{"compound": "HfF4(-111) surface", "system": "reaction Hf(hfac)2* + F* + Hhfac(g) → Hf(hfac)3* + HF(g) at a top Hf atom (originally bonded to 6 F), 1.78 nm² supercell", "method": "HSE06-D3(BJ)//r2SCAN+rVV10", "remark": "not checked against measurements; a state may be metastable", "reaction energy for uptake of the ligand [eV]": 0.67}
{"compound": "α-AlF3(01-12) at its fivefold site", "system": "reaction Al(acnac)2* + F* + Hacnac(g) → Al(acnac)3* + HF(g) (acnac = 4-iminopent-2-en-2-olate) at a top Al atom (originally bonded to 5 F), 1.92 nm² cell", "method": "ωB97M-V//r2SCAN+rVV10", "remark": "not checked against measurements; a state may be metastable", "reaction energy for uptake of the ligand [eV]": 1.26}
{"compound": "fluorinated α-Al2O3(0001), with 10.2 F per nm²", "system": "reaction Al* + F* + CH3OH(g) → Al(OCH3)* + HF(g) at a top Al atom (originally bonded to 3 F and 3 O), in a rebuilt form of the surface, 1.37 nm² cell", "method": "HSE06-D3(BJ)//r2SCAN+rVV10", "remark": "not checked against measurements; the surface has many rebuilt forms, and lower ones may exist", "reaction energy for uptake of the ligand [eV]": -0.58}
{"compound": "amorphous HfOF2", "system": "reaction Hf(C2H5)3* + F* + Zn(C2H5)2(g) → Hf(C2H5)4* + ZnF(C2H5)(g) at a top Hf atom (originally bonded to 6 F), 1.39 nm² cell", "method": "HSE06-D3(BJ)//r2SCAN+rVV10", "remark": "not checked against measurements; one site of one small amorphous model", "reaction energy for uptake of the ligand [eV]": 1.73}
{"compound": "ScF3(100), fivefold site", "system": "reaction Sc(CF3COO)2* + F* + CF3COOH(g) → Sc(CF3COO)3* + HF(g) at a top Sc atom (originally bonded to 5 F), 1.62 nm² supercell", "method": "rev-vdW-DF2//r2SCAN+rVV10", "remark": "not checked against measurements; a state may be metastable; includes a rearrangement of the surface", "reaction energy for uptake of the ligand [eV]": 0.12}
{"compound": "ZnF2(110)", "system": "reaction Zn(CH3COO)* + F* + CH3COOH(g) → Zn(CH3COO)2* + HF(g) at a top Zn atom (originally bonded to 5 F), 1.65 nm² cell", "method": "RPBE//r2SCAN+rVV10", "remark": "not checked against measurements; a state may be metastable", "reaction energy for uptake of the ligand [eV]": 0.62}
{"compound": "MnCl2(10-14) surface", "system": "reaction Mn* + NMe3(g) → Mn(NMe3)* at a top Mn atom (originally bonded to 5 Cl), 1.58 nm² supercell", "method": "HSE06-D3(BJ)//r2SCAN+rVV10", "remark": "not checked against measurements", "reaction energy for uptake of the ligand [eV]": -1.12}
{"compound": "β-PbF2 (111) facet", "system": "reaction PbI* + F* + HI(g) → PbI2* + HF(g) at a top Pb atom (originally bonded to 7 F), 1.35 nm² supercell", "method": "HSE06-D3(BJ)//r2SCAN+rVV10", "remark": "not checked against measurements; may include a rearrangement of the surface", "reaction energy for uptake of the ligand [eV]": -0.84}
{"compound": "3/4-ML F-covered AlN(0001) (ML = one F per top Al)", "system": "reaction Al* + F* + C2H6(g) → Al(C2H5)* + HF(g) at a top Al atom (originally bonded to 3 N and 3 F), 1.33 nm² supercell", "method": "r2SCAN+rVV10", "remark": "not checked against measurements; the polar slab has an unscreened field", "reaction energy for uptake of the ligand [eV]": 1.77}
{"compound": "FeF3(01-12), fivefold site", "system": "reaction Fe* + F* + Al(CH3)3(g) → Fe(CH3)* + AlF(CH3)2(g) at a top Fe atom (originally bonded to 5 F), 1.33 nm² supercell", "method": "HSE06-D3(BJ)//r2SCAN+rVV10", "remark": "not checked against measurements; its electronic state is in doubt", "reaction energy for uptake of the ligand [eV]": -0.49}
{"compound": "CuCl(110) surface", "system": "reaction Cu* + Cl* + Hacac(g) → Cu(acac)* + HCl(g) at a top Cu atom (originally bonded to 3 Cl), 1.60 nm² supercell", "method": "HSE06-D3(BJ)//r2SCAN+rVV10", "remark": "not checked against measurements; the whole slab distorted, so it may not be the real surface", "reaction energy for uptake of the ligand [eV]": 0.88}
{"compound": "GaF3(01-12), fivefold site", "system": "reaction Ga(CF3COO)2* + F* + CF3COOH(g) → Ga(CF3COO)3* + HF(g) at a top Ga atom (originally bonded to 5 F), 2.01 nm² supercell", "method": "ωB97M-V//r2SCAN+rVV10", "remark": "not checked against measurements; a state may be metastable", "reaction energy for uptake of the ligand [eV]": 0.53}
{"compound": "ZrF4 in the amorphous phase", "system": "reaction Zr* + F* + HI(g) → ZrI* + HF(g) at a top Zr atom (originally bonded to 6 F), 1.39 nm² supercell", "method": "RPBE//r2SCAN+rVV10", "remark": "not checked against measurements; one site of one small amorphous model", "reaction energy for uptake of the ligand [eV]": 0.50}
{"compound": "fluorinated (-111) surface of monoclinic HfO2 with 18.3 F atoms per nm²", "system": "reaction Hf(OCH3)* + F* + CH3OH(g) → Hf(OCH3)2* + HF(g) at a top Hf atom (originally bonded to 6 F; already out on the surface, 6.3 Å from its lattice site), rebuilt surface geometry, in-plane cell area 1.31 nm²", "method": "r2SCAN+rVV10", "remark": "not checked against measurements; includes a rearrangement of the surface; the surface has many rebuilt forms, and lower ones may exist; the surface is metastable, as it has a lower form", "reaction energy for uptake of the ligand [eV]": 0.17}
{"compound": "bare Cu2O(111)", "system": "reaction CuCl(NH3)* + NH3(g) → CuCl(NH3)2* at a top Cu atom (originally bonded to 1 O), 1.24 nm² cell", "method": "rev-vdW-DF2//r2SCAN+rVV10", "remark": "not checked against measurements; a state may be metastable; another spin state is close in energy; its electronic state is in doubt", "reaction energy for uptake of the ligand [eV]": -0.86}
{"compound": "SrF2(111) surface", "system": "reaction Sr* + en(g) → Sr(en)* (en = ethylenediamine) at a top Sr atom (originally bonded to 7 F), 1.29 nm² supercell", "method": "HSE06-D3(BJ)//r2SCAN+rVV10", "remark": "not checked against measurements", "reaction energy for uptake of the ligand [eV]": -0.96}
{"compound": "bare a-HfO2 slab", "system": "reaction Hf(CF3COO)* + CF3COOH(g) → Hf(CF3COO)2* + H* (on O) at a top Hf atom (originally bonded to 5 O), 1.19 nm² supercell", "method": "ωB97M-V//r2SCAN+rVV10", "remark": "not checked against measurements; a state may be metastable; one patch of a glass that a learned potential made", "reaction energy for uptake of the ligand [eV]": -2.22}
{"compound": "3/4-ML Cl-covered GaN(0001) (ML = one Cl per top Ga)", "system": "reaction Ga(OiPr)* + Cl* + iPrOH(g) → Ga(OiPr)2* + HCl(g) at a top Ga atom (originally bonded to 3 N and 2 Cl), 1.05 nm² supercell", "method": "rev-vdW-DF2//r2SCAN+rVV10", "remark": "not checked against measurements; a state may be metastable; the polar slab has an unscreened field", "reaction energy for uptake of the ligand [eV]": 0.83}
{"compound": "CaF2(111) surface", "system": "reaction CaH* + F* + SiH4(g) → CaH2* + SiH3F(g) at a top Ca atom (originally bonded to 7 F), 1.52 nm² supercell", "method": "HSE06-D3(BJ)//r2SCAN+rVV10", "remark": "not checked against measurements", "reaction energy for uptake of the ligand [eV]": 1.33}
{"compound": "LaCl3(10-10) surface", "system": "reaction La(Me2amd)2* + Cl* + H(Me2amd)(g) → La(Me2amd)3* + HCl(g) (Me2amd = N,N'-dimethylacetamidinate) at a top La atom (originally bonded to 8 Cl), 1.96 nm² supercell", "method": "RPBE//r2SCAN+rVV10", "remark": "not checked against measurements; a state may be metastable", "reaction energy for uptake of the ligand [eV]": 2.11}
{"compound": "surface-fluorinated rutile-type SnO2(110) with an areal F density of 9.3 nm⁻²", "system": "reaction SnH3* + F* + H2(g) → SnH4* + HF(g) at a top Sn atom (originally bonded to 5 O and 1 F), 1.29 nm² supercell", "method": "ωB97M-V//r2SCAN+rVV10", "remark": "not checked against measurements; a state may be metastable; sensitive to the slab's thickness; the last uptake includes an O atom's return to its site", "reaction energy for uptake of the ligand [eV]": 1.12}
{"compound": "SnF4(001) surface", "system": "reaction Sn(OCH3)* + F* + CH3OH(g) → Sn(OCH3)2* + HF(g) at a top Sn atom (originally bonded to 6 F), 1.65 nm² supercell", "method": "ωB97M-V//r2SCAN+rVV10", "remark": "not checked against measurements", "reaction energy for uptake of the ligand [eV]": 0.12}
{"compound": "CoCl2(10-14) carrying one additional CoCl2 formula unit", "system": "reaction Co* + Cl* + HCOOH(g) → Co(HCOO)* + HCl(g) at the added Co atom (originally bonded to 4 Cl), 1.49 nm² supercell", "method": "RPBE//r2SCAN+rVV10", "remark": "not checked against measurements; its electronic state is in doubt", "reaction energy for uptake of the ligand [eV]": 0.11}
{"compound": "YF3(010) with one added YF3 unit", "system": "reaction Y* + F* + Hhfac(g) → Y(hfac)* + HF(g) at the added Y atom (originally bonded to 6 F), 1.66 nm² cell", "method": "HSE06-D3(BJ)//r2SCAN+rVV10", "remark": "not checked against measurements", "reaction energy for uptake of the ligand [eV]": -0.56}